Formula & System & Theory & Remark & Result \\
\hline
slab model of the orthorhombic Pca21 Hf0.5Zr0.5O2 (111) surface (free-standing, 5 cation layers) & polar axis c, Hf and Zr in alternate planes, with 1 H2O taken up on each face and 1 × (H⁺ taken off on the positive face and H⁺ added on the negative face) per 45 Å² cell & r²SCAN+rVV10 & not checked against measurements & surface energy (mean of both faces, relative to the crystal and free H2O at 0 K) 0.96 J/m²; energy relative to the bulk monoclinic (P21/c) phase and free H2O at 0 K 311.4 meV per cation; energy of the crystal that it was cut from relative to the bulk monoclinic (P21/c) phase 38.7 meV per cation; energy change from the bare film (per cell, taking up H2O, negative if favorable) -3.965 eV \\
a free-standing (010) film of 4 cation layers cut from monoclinic (P21/c) HfO2 & bare & r²SCAN+rVV10 & not checked against measurements; it may have no barrier to the lower form; only metastable & surface energy (mean of both faces) 2.45 J/m²; energy relative to the bulk monoclinic (P21/c) phase 1006.7 meV per cation; energy above the lowest structure found for this film 355 meV per cation; magnitude of the difference between its faces' vacuum levels 0.01 eV \\
slab model of the orthorhombic Pca21 ZrO2 (011) surface (free-standing, 8 cation layers) & polar axis c, in-plane lattice relaxed, with areas as cut, with 1 × (OH⁻ added on the positive face and H⁺ added on the negative face) per 38 Å² cell & LDA on r²SCAN+rVV10 geometries & not checked against measurements & surface energy (mean of both faces, relative to the crystal and free H2O at 0 K) 1.13 J/m²; energy relative to the bulk monoclinic (P21/c) phase and free H2O at 0 K 375.0 meV per cation; energy of the crystal that it was cut from relative to the bulk monoclinic (P21/c) phase 40.1 meV per cation \\